DFT results

Crystal	Symmetry	System	Theory	Remark	Surface energy [J/m²]
WIr2In	P4/mmm	(110) surface, 12.1 Å film	LDA	doubtful: it includes the strain energy of another functional's geometry	2.8
(11-20)-oriented MgHg3ZnTe5 surface	No. 160	6.8 Å film	MACE-MPA-0+D3(BJ) (machine-learned potential)	-	0.3
CuGa2Te4	I-42m	(101) surface, 5.2 Å film	PET-OMAD-S (machine-learned potential)	-	0.4
(001)-oriented BeTlBr3 surface	No. 12	16.3 Å film	PBEsol	-	0.0
(010)-oriented NaO surface	No. 71	19.4 Å film	r2SCAN+rVV10	-	0.7
SrFe2ZrO6	Pmn21	(010) surface, 11.0 Å film	rigid-ion Morse (force field)	not the ground state	2.1
(100)-oriented AgIn2AsSe2 surface	No. 119	4.3 Å film	PET-OMAD-S (machine-learned potential)	-	0.4
(110)-oriented LiPdH surface	No. 123	3.9 Å film	HSE06	doubtful: it includes the strain energy of another functional's geometry	0.9
Hf2InN	R3m	(11-20) surface, 4.8 Å film	PET-OMat-S (machine-learned potential)	-	1.6
(10-10)-oriented CuGe surface	No. 194	13.1 Å film	HSE06	doubtful: it includes the strain energy of another functional's geometry	0.9
SnSeTe	Pnma	(010) surface, 8.1 Å film	PBEsol+D3	doubtful: it includes the strain energy of another functional's geometry	0.4
Co5Pd2	C2/m	(001) surface, 15.1 Å film	MEAM (force field)	-	2.2